r2SCAN+rVV10 gives the band of the rock of CH3 bonded to C (mixed with the rock of CH3 bonded to N; C-C stretch of CH3 bonded to C; the highest in wavenumber of 3 such; 3 modes per cell) at the reacting site before the step O-H* + O-Hf(NEtMe)3* → (O)2Hf(NEtMe)2* + HNEtMe (earlier: Hf(NEtMe)4 binds at O-H and loses NEtMe as HNEtMe) on a-SiO2 with 4.1 surface OH sites per nm² (cell area 1.5 nm²) (remark: not checked against measurements; one small patch, and a learned potential made the glass) an out-of-plane IR intensity per cell of 2.0 km/mol.